DFT results

## the gas-phase dissociative ionization e⁻ + SnCl2(C2H4) → SnCl2 + C2H4⁺ + 2 e⁻
B2GP-PLYP-D3(BJ)//ωB97X-D3(BJ) results
remark: not checked against measurements
thermochemical onset at 0 K: 10.65 eV

## the gas-phase ion-pair formation e⁻ + Re(NH2) → Re⁺ + NH2⁻ + e⁻
ωB97M-V//ωB97X-D3(BJ) results
remark: not checked against measurements; unsure, as CCSD(T) disagrees
thermochemical onset at 0 K: 9.93 eV

## gas-phase dissociative electron attachment e⁻ + TeMe(SH) → TeMe + SH⁻
r2SCAN-D4//ωB97X-D3(BJ) results
remark: not checked against measurements
thermochemical onset at 0 K: -0.03 eV

## gas-phase dissociative electron attachment e⁻ + SiMeCl2 → SiCl2⁻ + CH3
r2SCAN-D4//ωB97X-D3(BJ) results
remark: not checked against measurements
thermochemical onset at 0 K: 0.79 eV

## gas-phase electron-impact dissociative ionization TiO(OH) + e⁻ → O⁺ + Ti(OH) + 2e⁻
PBE0-D3(BJ)//ωB97X-D3(BJ) results
remark: not checked against measurements; a ground state's spin is unsure
thermochemical onset at 0 K: 20.50 eV

## fragmentation of an isolated RuCl3(OH) molecule into RuCl3⁻ and OH upon electron attachment
B2GP-PLYP-D3(BJ)//ωB97X-D3(BJ) results
remark: not checked against measurements
thermochemical onset at 0 K: -0.89 eV

## fragmentation of an isolated Si2H5(NiPr2) molecule into SiH2(NiPr2)⁻ and SiH3 upon electron attachment, parent molecule: (diisopropylamino)disilane
PBE0-D3(BJ)//ωB97X-D3(BJ) results
remark: not checked against measurements
thermochemical onset at 0 K: 2.03 eV

## gas-phase ion-pair formation e⁻ + InMe(NHMe) → In(NHMe)⁺ + CH3⁻ + e⁻
CCSD(T)//ωB97X-D3(BJ) results
remark: not checked against measurements
thermochemical onset at 0 K: 8.04 eV